Calculated properties

Ba2TlTaO6 (Fm-3m), uniaxial strain ε = +1.6% along [001] by HSE => calculated minimum direct energy gap 4.226 eV, strain energy per atom 1.899 meV per atom, uniaxial stress (tension positive) 2.513 GPa
CsTlIn2I4 (P2/m), uniaxial strain ε = -1% along [010] by SCAN0 => calculated minimum direct energy gap 3.589 eV
ordered BeS0.5Se0.5 (P-4m2), P = 4 GPa by HSE12s => calculated minimum direct energy gap 3.523 eV
ordered In0.125Al0.875As0.625P0.375 (R3m) by PBE0+SOC => calculated minimum direct energy gap 2.603 eV